DFT results

Formula & Space group & Method & Result \\
\hline
Ta55Sb8Se10 & C2 & r2SCAN & calculated density 13.29 g/cm3; decomposition energy (negative if stable) 76 meV/atom; cohesive energy 6.85 eV atom⁻¹; density of states at the Fermi level 0.63 per eV per atom \\
Rb3Ca2F7 & I4/mmm & r2SCAN+rVV10 & calculated density 3.53 g/cm3; cohesive energy 4.71 eV atom⁻¹ \\
AgBi$_{15}$O$_8$F$_{32}$ & P1 & r2SCAN+rVV10 & calculated density 8.62 g/cm3; decomposition energy (negative if stable) 33 meV/atom; cohesive energy 3.96 eV atom⁻¹ \\
Ba2Mg3F10 & C2/m & r2SCAN & calculated density 4.51 g/cm3; decomposition energy (negative if stable) -3 meV/atom; cohesive energy 5.19 eV atom⁻¹ \\